DFT results

Crystal; System; Theory; Remark; 298 K reaction enthalpy [eV]
the reaction Ti(CH3CH(CH3)O)4(g) + 3/2 [AlH(CH3)2]2(g) → Al3Ti(s) + 4 CH3C(CH3)O(g) + 3/4 C2H4(g) + 2 H2(g) + 9/2 CH4(g); -; ωB97M-V with measured sublimation enthalpies and rev-vdW-DF2's formation energy of the solid; this method missed its lab check; 3.70
reaction Ir(cod)Cp(g) + 13 NH3(g) → Ir(s) + 13 HCN(g) + 43/2 H2(g); cod: 1,5-cyclooctadiene; ωB97M(2) with measured sublimation enthalpies; the same calculation in ωB97M-V missed its lab check; 23.16